r²SCAN predicts that ordered Mg0.75Zn0.25CN2 (space group R-3m) has a me* of 0.63 m_e.
PBEsol gives Ba3Sr3Bi2SbCl3 (space group Cm) (remark: doubtful) a me* of 0.40 m_e.
PBEsol gives Fr2Zn2Te3 (space group C2/m) a me* of 0.34 m_e.
r2SCAN+D3(BJ) predicts that FeOCl-type ZrNCl (remark: doubtful) has a me* of 0.54 m_e.
LDA gives ordered SnS1.2Se0.8 (space group C2/m) (remark: doubtful: the k-points may have missed a band edge, or a crossing of bands) a me* of 0.38 m_e.
LDA gives Cs2GeBr4ClI (space group I4mm) a me* of 0.32 m_e.
r2SCAN+D3(BJ) gives a 2D sheet of HgGaTeI (space group P3m1) (1 layer) (remark: doubtful) a me* of 0.33 m_e.
MVS predicts that Al4InGaP4As2 (space group Cm) (remark: doubtful) has a me* of 0.33 m_e.